Pd₆Ga₈Al (R3̄), (0001) slab, 10.3 Å thick film by HSE06 => calculated electronic band gap 0.0 eV
KTl (P63/mmc) by HSEsol => calculated electronic band gap 0.0 eV
ordered ZnS₀.₈Se₀.₂ (I4̄m2), (100) slab, 7.7 Å thick film by PBEsol+D3(BJ) => calculated electronic band gap 2.6 eV
Mg₃N₂ (R3̄c) by HSE06 => calculated electronic band gap 2.3 eV; vs measured: Mg3N2 (anti-bixbyite, Ia-3): band gap 2.8 eV
Ti₃Mo₂Pt (Cmmm), (010) slab, 6.6 Å thick film by MS-PBEl => calculated electronic band gap 0.0 eV
ordered BeSn₀.₅Si₀.₅Sb₀.₅As₁.₅ (P1) by HSE06 => calculated electronic band gap 0.9 eV
Sc5ZrAu4 (P4/mmm), (110) surface, 4.7 Å film by HSE06 => calculated electronic band gap 0.0 eV
V₂S (P4/nmm), nanosheet, 3 monolayers by HSE06+D3(BJ) => calculated electronic band gap 0.0 eV
SrZnGa3 (Fmm2) by vdW-DF3-opt1 => calculated electronic band gap 0.0 eV
V₄Pd (Fmmm), (010) slab, 6.4 Å thick film by HSE06 => calculated electronic band gap 0.0 eV
ordered Cd₀.₄Zn₀.₆S₀.₂Se₀.₈ (C2), (100) slab, 13.7 Å thick film by PBEsol => calculated electronic band gap 1.0 eV
Ca₆Mg₂N (Fm3̄m), (111) slab, 11.8 Å thick film by HSEsol => calculated electronic band gap 0.0 eV